DD-r2SCANH with spin-orbit coupling run on Ba4Sr2Y3Sb3O18 in P1 finished: calculated electronic band gap = 7.01 eV